When NiGe$_2$ [Fm-3m, No. 225] is calculated with DFT (r2SCAN), the unscreened Drude ħω_p is 6.53 eV, the ħω of the lowest plasmon is 18.34 eV, the solar absorptance at zero transmittance is 38 %, the light transmittance τ$_v$ of a 10 nm layer is 12 % and the ⟨ε$_2$^inter⟩ (800–2500 nm) is 20.

We ran DFT (r2SCAN) on CaRuRhAs2 [I-4m2] and found that its unscreened Drude ħω_p is 4.03 eV, its minimum Drude plasma frequency over polarization directions is 3.91 eV, its ħω of the lowest plasmon is 19.24 eV, its solar absorptance at zero transmittance is 49 %, its light transmittance τ$_v$ of a 10 nm layer is 28 % and its spectral width of the hyperbolic regime is 0.00 eV.

We ran DFT (r2SCAN) on Mg$_3$Pd$_4$Cu [R-3m, No. 166] and found that its unscreened Drude ħω_p is 5.84 eV, its ħω of the lowest plasmon is 15.03 eV, its −ε′/ε″ (633 nm) is 0.64, its solar absorptance at zero transmittance is 30 %, its light transmittance τ$_v$ of a 10 nm layer is 33 % and its spectral width of the hyperbolic regime is 0.00 eV.

When HfIrCu [Cmcm, No. 63] is calculated with DFT (r2SCAN), the unscreened Drude ħω_p is 4.26 eV, the minimum Drude plasma frequency over polarization directions is 3.84 eV, the ħω of the lowest plasmon is 15.07 eV, the −ε′/ε″ (633 nm) is 0.12, the solar absorptance at zero transmittance is 41 % and the light transmittance τ$_v$ of a 10 nm layer is 27 %.

We ran DFT (r2SCAN) on Ag$_2$AuZn$_3$ [Fmmm, No. 69] and found that its unscreened Drude ħω_p is 7.06 eV, its minimum Drude plasma frequency over polarization directions is 6.63 eV, its −ε′/ε″ (633 nm) is 1.4, its solar absorptance at zero transmittance is 21 %, its light transmittance τ$_v$ of a 10 nm layer is 28 % and its spectral width of the hyperbolic regime is 0.00 eV.

When YAu3Al7 [R-3c] is calculated with DFT (r2SCAN), the unscreened Drude ħω_p is 3.60 eV, the minimum Drude plasma frequency over polarization directions is 2.37 eV, the ħω of the lowest plasmon is 15.29 eV, the solar absorptance at zero transmittance is 43 %, the light transmittance τ$_v$ of a 10 nm layer is 14 % and the spectral width of the hyperbolic regime is 0.00 eV.

When La$_2$Al$_{17}$ [R-3m, No. 166] is calculated with DFT (r2SCAN), the unscreened Drude ħω_p is 5.25 eV, the minimum Drude plasma frequency over polarization directions is 5.17 eV, the ħω of the lowest plasmon is 14.42 eV, the −ε′/ε″ (633 nm) is 1.1, the solar absorptance at zero transmittance is 18 % and the light transmittance τ$_v$ of a 10 nm layer is 11 %.

When ZrGa$_3$ [I4/mmm, No. 139] is calculated with DFT (r2SCAN), the unscreened Drude ħω_p is 5.25 eV, the minimum Drude plasma frequency over polarization directions is 4.93 eV, the ħω of the lowest plasmon is 15.29 eV, the solar absorptance at zero transmittance is 44 %, the light transmittance τ$_v$ of a 10 nm layer is 14 % and the spectral width of the hyperbolic regime is 0.00 eV.